Computed values

Calculations on TiC on 1.8 nm HfO2 and 0.7 nm SiO2, cap plane with 1 Sc, oxygen plane with 3 N, contact plane with 4 Hf with GGA-PBEsol yield a work of separation of 8.51 J/m².